At the LAK on r2SCAN geometries level, an O atom (bonded to 2 In and 1 Zn at 2.00 to 2.20 Å) in a-In–Ga–Zn–O with cation ratio In:Ga:Zn = 5:1:3 (defect-free quenched configuration #6) (remark: such values missed their lab check; a learned potential made the glass) shows a quadrupole coupling C_Q of ¹⁷O of 2.89 MHz.
According to DFT (r2SCAN), Mn substituting for Ru at the Σ7 (321)[-111] symmetric tilt grain boundary in CsCl-type RuAl (substituting for Ru 1.4 Å from the boundary plane, one solute atom per 1.00 nm²) (remark: not checked against measurements) has a segregation energy from a substitutional site in bulk RuAl (negative if bound) of -0.15 eV.